DFT results

compound  system  method  remark  result
BHF₂* → BHF* + F* on Rh(111)  -  optB88-vdW//rev-vdW-DF2  the same calculation in rev-vdW-DF2 missed its lab check; only an estimate, as no saddle converged; a reactant or product has no intact minimum  transition-state energy referenced to the vapour-phase reactant 0.16 eV
the reaction Ru(acac)3* → Ru(acac)2* + acac* on Ru(10-11)  acac: acetylacetonate  r2SCAN+rVV10//rev-vdW-DF2  the same calculation in rev-vdW-DF2 missed its lab check  transition-state energy referenced to the vapour-phase reactant -5.78 eV
splitting of surface-bound ScCl₃ into surface-bound ScCl₂ and Cl on the Al/Sc-terminated (111) face of Al₃Sc already carrying 10.3 adsorbed scandium atoms per square nanometer  1.16 nm² cell  RPBE//rev-vdW-DF2  -  transition-state energy referenced to the vapour-phase reactant -2.92 eV; transition-state destabilisation relative to the clean surface, both energies referenced to the gas (positive = less stable) -1.81 eV
the reaction AlH2Cl* → AlH2* + Cl* on Al-terminated γ-TiAl(110)  -  r2SCAN+rVV10//rev-vdW-DF2  the same calculation in rev-vdW-DF2 missed its lab check; the slab's lower magnetic state isn't used  transition-state energy referenced to the vapour-phase reactant -1.73 eV
elementary step HCOOH* → HCO* + OH* on Mo(110) at an Br precoverage of 5.3 nm⁻²  1.12 nm² cell  optB88-vdW//rev-vdW-DF2  the same calculation in rev-vdW-DF2 missed its lab check on clean surfaces' barriers; the layer rearranges into a higher form than its reference, and a lower one may exist; any barrier to entering the layer is left out  transition-state energy referenced to the vapour-phase reactant -0.78 eV
bond scission in SiI₃N(CH₃)₂* yielding SiI₂N(CH₃)₂* + I* on hexagonal MoSi₂(10-11) terminated by Si atoms  -  RPBE//rev-vdW-DF2  the surface itself rearranges  transition-state energy referenced to the vapour-phase reactant 0.84 eV
AlFI₂* → AlFI* + I* on Al/Rh-terminated RhAl(110)  -  rev-vdW-DF2  this method missed its lab check  transition-state energy referenced to the vapour-phase reactant -2.95 eV
the reaction SiCl3F* → SiCl3* + F* on Si-terminated MnP-type RhSi(011) (axes b < a < c)  -  RPBE//rev-vdW-DF2  further bonds break past the saddle  transition-state energy referenced to the vapour-phase reactant 1.53 eV
CH₃CHCH₂* → CH₂CHCH₂* + H* on Cu(111)  -  RPBE//rev-vdW-DF2  -  transition-state energy referenced to the vapour-phase reactant 1.59 eV
elementary step *SiCl₃N(C(CH₃)(NCH(CH₃)₂))(CH(CH₃)₂) → *SiCl₃ + *iPr-amd on the Si termination of NiSi₂(111)  iPr-amd: N,N'-diisopropylacetamidinate  RPBE//rev-vdW-DF2  the saddle is mainly another motion than the bond's breaking  transition-state energy referenced to the vapour-phase reactant 2.47 eV
NH₃* → NH₂* + H* on acac-precovered Ir(111) (1.9 acac/nm²)  1.61 nm² cell, acac: acetylacetonate  optB88-vdW//rev-vdW-DF2  the same calculation in rev-vdW-DF2 missed its lab check on clean surfaces' barriers; any barrier to entering the layer is left out  transition-state energy referenced to the vapour-phase reactant -0.04 eV
the reaction HI* → H* + I* on Al-terminated θ-CuAl2(001) precovered with 13.7 O per nm²  1.46 nm² cell  rev-vdW-DF2  this method missed its lab check on clean surfaces' barriers; the layer has a lower arrangement that the search missed; the barrier may be far too high, as the path may not begin at the reactant's lowest pose; the saddle has no imaginary mode on a rigid slab; the surface itself rearranges; counts from the reactant's rearranged layer; the top may be too high, as its layer is in a higher form than the reactant's; may include a further rebuilding of the surface; the saddle is mainly another motion than the bond's breaking  transition-state energy referenced to the vapour-phase reactant 1.03 eV
the reaction iPr-dad* → 2 CH3CH(CH3)NCH* on Ni/Si-terminated NiSi(111)  iPr-dad: 1,4-diisopropyl-1,4-diazabutadiene  optB88-vdW//rev-vdW-DF2  the same calculation in rev-vdW-DF2 missed its lab check; the barrier may be too low, as DFT didn't follow the whole path  transition-state energy referenced to the vapour-phase reactant -2.89 eV
the reaction SiBr3CH3* → SiBr2CH3* + Br* on Si-terminated Mo3Si(110)  -  rev-vdW-DF2  this method missed its lab check; DFT didn't follow the whole path  transition-state energy referenced to the vapour-phase reactant -0.47 eV
the reaction Ta(CH3)3Cl2* → Ta(CH3)3Cl* + Cl* on Si-terminated TaSi2(10-12)  -  RPBE//rev-vdW-DF2  -  transition-state energy referenced to the vapour-phase reactant 1.10 eV
splitting of chemisorbed TiBr₄ into adsorbed TiBr₃ and a bromine adatom on Si-terminated C54-type TiSi₂(111)  -  RPBE//rev-vdW-DF2  -  transition-state energy referenced to the vapour-phase reactant 0.68 eV
SiCl₃N(CH₃)₂(a) → SiCl₂N(CH₃)₂(a) + Cl(a) on the (110) face of CsCl-prototype RuSi terminated by both Ru and Si  -  RPBE//rev-vdW-DF2  -  transition-state energy referenced to the vapour-phase reactant 1.70 eV
Co(CH₂CHCH₂)(CO)₃(ads) → Co(CO)₃(ads) + CH₂CHCH₂(ads) on CoSi₂(111) with Si termination  -  RPBE//rev-vdW-DF2  DFT didn't follow the whole path  transition-state energy referenced to the vapour-phase reactant 1.37 eV
CH₃CH₂CH₃* ⟶ CH₃CH₂CH₂* + H* at the Si-terminated (011) facet of PtSi (lattice constants b < a < c)  -  RPBE//rev-vdW-DF2  -  transition-state energy referenced to the vapour-phase reactant 1.63 eV
decomposition step of surface-bound cyclic CH₂CH₂CH₂CH₂CH₂ to cyclic CH₂CH₂CH₂CH₂CH plus adsorbed H on Co/Si-terminated CoSi(100)  -  RPBE//rev-vdW-DF2  -  transition-state energy referenced to the vapour-phase reactant 1.06 eV